We ran PBEsol on Mg2Cd4S3Se3 [P3m1] (at 3 GPa) (remark: without LO-TO splitting) and found that its ω_max(Γ) is 382 cm^-1.

We ran PBE0 on CaZn2As2 [P-3m1] (-3% biaxial strain in the (0001) plane) and found that its theoretical bandgap is 2.0 eV.